Calculations on F atom transfer from adsorbed SiFCH₃ to the Si-terminated C54-TiSi₂(111) surface, leaving SiCH₃* with rev-vdW-DF2 yield a r(Si···F) of the scissile bond in the transition structure of 2.27 Å, a ν‡ (magnitude of the imaginary frequency, fixed slab) of 166 1/cm, a Bader charge on the adsorbate in the transition state (net) of -0.64 e and a ΔZPE‡ (forward) of -0.03 eV.
With rev-vdW-DF2, we obtain for loss of one F atom from adsorbed SiF<sub>3</sub>N(CH<sub>3</sub>)<sub>2</sub> to the surface, forming SiF<sub>2</sub>N(CH<sub>3</sub>)<sub>2</sub>* and F*, on Si-terminated NiSi<sub>2</sub>(111) (remark: DFT didn't follow the whole path) a r(Si···F) of the scissile bond in the transition structure of 1.62 Å, a ν‡ (magnitude of the imaginary frequency, fixed slab) of 100 1/cm, a Bader charge on the adsorbate in the transition state (net) of -0.35 e and a ΔZPE‡ (forward) of 0.00 eV.
With rev-vdW-DF2, we obtain for the reaction SiF4* → SiF3* + F* on Si-terminated tetragonal MoSi2(112) precovered with 7.3 Si per nm² (1.24 nm² cell) (remark: the search may have missed a lower arrangement of the layer) a r(Si···F) of the scissile bond in the transition structure of 1.87 Å, a ν‡ (magnitude of the imaginary frequency, fixed slab) of 61 1/cm, a Bader charge on the adsorbate in the transition state (net) of -0.58 e and a ΔZPE‡ (forward) of -0.04 eV.